Computed values

With r2SCAN+U, we obtain for La4Cr4O11(010) surface [#6] a surface energy of 1.60 J/m2.

Calculations on the (010) surface of LiFeP2O7 [Aem2] with r2SCAN+U (remark: may be polar) yield a surface energy of 1.51 J/m2.

With r2SCAN, we obtain for Hf2TaC2N(10-10) surface [#194] a surface energy of 2.59 J/m2.

Calculations on the (106) surface of CuZnGaS3 [I212121] with r2SCAN yield a surface energy of 0.58 J/m2.

Calculations on the (311) surface of galena (PbS) [Fm-3m] with r2SCAN+rVV10 yield a surface energy of 0.48 J/m2.

Calculations on Zr4V3CrAs4(112) surface [#6] with r2SCAN yield a surface energy of 1.71 J/m2.

Calculations on LaNiSb(210) surface [#216] (no spin) with r2SCAN yield a surface energy of 1.00 J/m2.

Calculations on V5O12(101) surface [#82] with r2SCAN yield a surface energy of 0.43 J/m2.

With r2SCAN+rVV10, we obtain for Hg2CdTe2S(310) surface [#36] a surface energy of 0.28 J/m2.

With r2SCAN, we obtain for MgScAlO4(11-23) surface [#160] a surface energy of 1.69 J/m2.

Calculations on the (201) surface of La5RuTl2 [Pbam] with r2SCAN yield a surface energy of 0.73 J/m2.

Calculations on the (01-15) surface of Cs3TlI4 [R-3m] with r2SCAN+rVV10 yield a surface energy of 0.16 J/m2.

With r2SCAN, we obtain for ZrWO2N2(111) surface [#4] a surface energy of 1.19 J/m2.

Calculations on tetragonal molybdenum nickel boride(210) surface (no spin) with r2SCAN yield a surface energy of 3.30 J/m2.

With r2SCAN+rVV10, we obtain for the (100) surface of NaCdBi [Pnma] a surface energy of 0.41 J/m2.

With r2SCAN, we obtain for the (130) surface of Ti2TcO6 [Pnnm] a surface energy of 0.92 J/m2.

With r2SCAN, we obtain for NiPd2Zn(102) surface [#225] a surface energy of 1.70 J/m2.

With r2SCAN+rVV10, we obtain for the (012) surface of AlPS4 (aluminium thiophosphate) [#23] a surface energy of 0.13 J/m2.

Calculations on AgGaI4(213) surface [#82] with r2SCAN yield a surface energy of 0.10 J/m2.

With r2SCAN+U, we obtain for Rb7Cu6O13(021) surface [#63] (remark: may be polar) a surface energy of 0.22 J/m2.

With r2SCAN, we obtain for the (001) surface of RbPO3 (rubidium polyphosphate) [#1] a surface energy of 0.21 J/m2.

With r2SCAN+rVV10, we obtain for C5H4(310) surface [#121] a surface energy of 0.19 J/m2.

With r2SCAN, we obtain for the (11-20) surface of LiMgH3 [R3c] a surface energy of 0.68 J/m2.

Calculations on KTlBr4(112) surface [#19] with r2SCAN+rVV10 yield a surface energy of 0.20 J/m2.